{"compound": "Li2PbBr4", "space_group": "C2/m", "method": "HSE06 hybrid DFT", "calculated E_gap [eV]": 3.90}
{"compound": "InAl3N3As", "space_group": "P3m1", "method": "r2SCAN meta-GGA", "lowest Γ-point phonon frequency excluding acoustic modes (imaginary reported as negative) [1/cm]": 81.68}
{"compound": "A15 Mo3Sn", "method": "HSE12s", "near-Fermi-level density of states (DOS, window half-width ≈ 0.4 eV) [states/eV per atom]": 0.444}
{"compound": "V2RhSi2", "space_group": "P4/mbm", "method": "r2SCAN meta-GGA", "atomic volume [Å³/atom]": 13.1}
{"compound": "perovskite lanthanum lutetium oxide", "method": "r2SCAN meta-GGA", "lowest Γ-point phonon frequency excluding acoustic modes (imaginary reported as negative) [1/cm]": 75.67}
{"compound": "MgLi2SiSe4", "space_group": "Pmn21", "method": "r2SCAN meta-GGA", "calculated minimum direct energy gap [eV]": 3.003}
{"compound": "ZrTi2AgN", "space_group": "P4/mmm", "system": "-1% uniaxial strain parallel to [110]", "method": "r2SCAN meta-GGA", "lattice parameter a [Å]": 4.140, "unit-cell edge length c [Å]": 4.459, "mass density [g/cm3]": 6.711, "average distance from each atom to its closest neighbor [Å]": 2.269, "minimum first-shell coordination distance d_min of Ag [Å]": 2.907, "largest Ag–ligand distance in the first coordination shell [Å]": 3.042}
{"compound": "Nb3IrPt2", "space_group": "P4/mmm", "method": "r2SCAN meta-GGA", "remark": "without LO-TO splitting", "highest Γ-point phonon frequency [1/cm]": 230}